Calculated properties

Formula & Space group & Case & Method & Theoretical band gap [eV] \\
\hline
KAgBr2 & P4/mmm, no. 123 & 1/1 superlattice & HSE06@PBE & 2.32 \\
SrCaAg2As2 & P-3m1, no. 164 & - & hybrid DFT (HSE06) & 0.36 \\